r2SCAN with HSE06 band edges + a hydrogenic model with r2SCAN's band mass gives C on P's site in zinc-blende GaP [F-43m] (in the growth that favours it most, with chemical potentials relative to the elements of 0 eV for C and -1.05 eV for P) (remark: not checked against measurements) a ΔE_f(q = 0) with the Fermi energy at the VBM of 2.27 eV.